| Crystal | Symmetry | Case | Method | Remark | Result | observed |
|---|---|---|---|---|---|---|
| TaNi2Gd3O9 | P21/c, no. 14 | - | r²SCAN+U | the magnetic order is undecided | site magnetic moment (max.) 6.85 μ_B; magnetic polarization J 0.00 T; energy by which FM order is favored over the best competing order -22 meV per magnetic atom | - |
| Ti3Ag | Pm-3m | - | r²SCAN+rVV10 | - | magnetic moment 0.84 μB/atom | - |
| BaSe2 | C2221 | temperature: 300 | Boltzmann equation in r²SCAN+rVV10 | - | average lattice thermal conductivity at 300 K from the Boltzmann transport equation with r2SCAN 1.32 W/(m K); lattice thermal conductivity along the least conductive direction at 300 K (BTE, r2SCAN) 1.19 W/(m K); κL anisotropy (max/min) at 300 K from the r²SCAN phonon BTE 1.28; mean phonon Γ/ω at 300 K (r2SCAN BTE) 2.84 %; Wigner coherence term as a fraction of the total lattice thermal conductivity at 300 K (r2SCAN, Boltzmann transport) 20.65 % | - |
| orthorhombic NbAgO3 | Pbcm, no. 57 | - | r²SCAN+rVV10 | - | density 6.83 g/cc; E_compound − E_competing phases -7 meV/atom; cohesive energy Ec 5.82 eV/atom | NbAgO3 (phase not stated): density 6.8 g/cm³ (theoretical (X-ray) density) |
| GaCuSi2As4 | Pc, no. 7 | - | HSE06 | - | calculated electronic band gap 1.20 eV | - |
| Al3InAs4 | I-42m, no. 121 | - | HSE06 | - | formation enthalpy -0.54 eV/atom | - |
| Mg12LuLiSe13S | P3m1, no. 156 | gap: G0W0, wavelength: 589, thickness: 500 | r²SCAN with independent particles and G0W0's gap, at long wavelengths | - | n(0) (IPA) 2.29; long-wavelength birefringence in the independent-particle approximation 0.001 | - |
| MnGe(BO3)2 | R-3 | - | r²SCAN+U | - | V/N 9.2 A^3/atom | - |
| TeO2 | P21/c, no. 14 | carriers: electrons, per-atom: 0.05 | r2SCAN | - | r2SCAN-calculated critical temperature for superconductivity at an electron doping level of 0.05 per atom 12.3 K; anisotropic Tc at a doping of 0.05 electrons per atom (r2SCAN) 12.6 K; r2SCAN λep at 0.05 e⁻/atom doping 1.40; logarithmic moment ω_log of the r2SCAN Eliashberg spectral function at a doping level of 0.05 e⁻/atom 9.3 meV | - |
| Ga2TlKTe3 | P2/m, no. 10 | (131) surface plane | r²SCAN+rVV10 | - | surface formation energy 0.32 J/m^2 | - |
| α-W2HfO8 | - | - | r²SCAN+U | - | magnetic moment 0.00 μB/atom | - |
| Cs8O | I4/m, no. 87 | - | r2SCAN | - | magnetic moment 0.00 μB/atom | - |